a-In0.1429Ga0.1429Zn0.1429O0.5714, carbon in an interstitial position (C_i) by HSE06 (remark: this method missed its lab check; a learned potential made the glass; only 2 of 6 sites gave a value) → site-to-site standard deviation of the vertical transition level (0 → +1) relative to the valence band maximum 0.27 eV, site-to-site standard deviation of the vertical transition level (-1 → 0) relative to the valence band maximum 0.15 eV
amorphous O$_{60}$La$_{20}$Al$_{20}$, C$_\text{O}$ defect, arithmetic mean over sites by HSE06 (remark: this method missed its lab check; a learned potential made the glass) → vertical CTL (0 → +1) vs. VBM 2.06 eV, vertical defect level below E$_c$, charge state 0 to +1 3.21 eV, vertical CTL (-1 → 0) vs. VBM 1.91 eV, vertical defect level below E$_c$, charge state -1 to 0 3.36 eV, vertical CTL (-1 → -2) vs. VBM 4.73 eV, vertical defect level below E$_c$, charge state -1 to -2 0.53 eV
amorphous Si61Ti25Al8Zr6 oxide by r2SCAN+rVV10 (remark: a learned potential made the glass) → harmonic phonon specific heat at 500 K 0.881 J/(g K), harmonic phonon specific heat at 600 K 0.932 J/(g K)
amorphous (Al$_2$O$_3$)$_{0.25}$(SiO$_2$)$_{0.5}$(K$_2$O)$_{0.179}$(SrO)$_{0.071}$ by r2SCAN+rVV10 (remark: a learned potential made the glass; the cells have voids) → Cahill–Pohl κ$_{min}$ at 300 K 0.91 W m-1 K-1, Cahill–Pohl κ$_{min}$(T → ∞) 1.0 W m-1 K-1, longitudinal speed of sound 5.28 km s⁻¹, shear sound velocity 2.98 km s⁻¹